Calculated properties

r2SCAN on HSE06 geometries predicts that Ca on Ga's site next to Sc on Ga's site in wurtzite GaN in P63mc (charge +1, spin 1, about Cs symmetry, nucleus: Ca with 5 N at 2.20 to 2.92 Å, part of the defect, 2.25 Å from the atom with the most spin) has a ⁴³Ca quadrupolar coupling constant C_Q of -2.46 MHz and a spin density integrated over the atom's Voronoi cell of 0.071 electrons.